Formula & Symmetry & Case & Method & Remark & Result \\
\hline
wurtzite gallium nitride & P6$_3$mc, no. 186 & (Cd$_{Ga}$ + Va$_{Ga}$) complex, net spin 2 μB at charge 0 and 3 μB at charge -1, in a metastable form at charge 0 & DD-r2SCAN & the same atoms are lower as another defect; may be a broken-symmetry spin state; the spin is unsure; the carrier changes its orbital on the way; from an extrapolated curve; such barriers missed their lab check, and real ones can be far lower & classical thermal barrier for hole capture from the 1D configuration-coordinate model, starting charge state -1 0.25 eV \\
4H-silicon carbide & - & (Si$_{C}$ + H$_{i}$) complex, on the hexagonal site of C, net spin 1 μB at charge 0 and 0 μB at charge -1, in a metastable form at charge -1 & DD-r2SCAN & one charge is never the lowest (negative U); such barriers missed their lab check, and real ones can be far lower & classical barrier for electron capture at charge state 0 (configuration-coordinate diagram) 0.38 eV; Marcus-theory energy barrier to electron capture, initial charge 0 0.15 eV; classical thermal barrier for hole capture from the 1D configuration-coordinate model, starting charge state -1 1.16 eV; ΔE$_b$ for h⁺ capture (Marcus), initial charge state -1 0.34 eV \\
bixbyite indium oxide & Ia$\bar{3}$, no. 206 & (Va$_{In}$ + Va$_{O}$) complex, on the In site with 6 O neighbours at a mean 2.19 Å, net spin 1 μB at charge 0 and 0 μB at charge -1 & DFT (r2SCAN) & one charge is never the lowest (negative U); the host also self-traps holes; from an extrapolated curve; such barriers missed their lab check, and real ones can be far lower & classical thermal barrier for hole capture from the 1D configuration-coordinate model, starting charge state -1 0.04 eV \\
monoclinic hafnium oxide & - & (Sc$_{Hf}$ + Va$_{O}$) complex, on the O site with 4 Hf neighbours at a mean 2.20 Å, net spin 1 μB at charge 0 and 0 μB at charge -1, in a metastable form at charge 0 & hybrid DFT (HSE06) & such barriers missed their lab check, and real ones can be far lower & classical barrier for electron capture at charge state 0 (configuration-coordinate diagram) 0.15 eV; Marcus-theory energy barrier to electron capture, initial charge 0 0.14 eV \\